When atomic F on the Si-terminated C49-TiSi2(021) surface (axes a < c < b, the most weakly bound atom of an adsorbed layer of 4.9 F atoms/nm² (4 per cell), with the others left on the surface, most stable site) is calculated with rev-vdW-DF2 (remark: the real surface would probably be partly covered by its own adatoms), the z(F) − z(top atoms of clean surface) is 1.72 Å, the nearest-neighbor F–Si distance is 1.64 Å, the nearest-neighbor F–F distance between this atom and the rest of the layer is 4.16 Å and the net Bader charge of F is -0.86 e.